DFT results

- F_i in an m-HfO₂(010) stack with TiN(001) electrodes on both sides, 2.0 Å from the outermost atomic plane of the electrode at interface 1, 9.4×10¹³ cm⁻²: r²SCAN (remark: one site in one model; the defect moves or rebonds away from this site; includes another atom's leaving its site; includes a wider rearrangement of the stack; not checked against measurements) formation energy at the metal gate Fermi level, chemical potential from F₂ molecules -5.52 eV